SOGGA predicts that Cu2CaGeSe4 [I-42m] has a ΔHf of -0.57 eV per atom.
DFT-PBEsol predicts that Sr2SiTeSe3 [P21/m, #11] has a ΔHf of -1.29 eV per atom.
MS0 predicts that B19 MoIr [Pmma, #51] has a ΔHf of -0.34 eV per atom.
PET-MAD-S 1.6 (machine-learned potential) gives SnC [P-6m2, #187] a ΔHf of 1.62 eV per atom.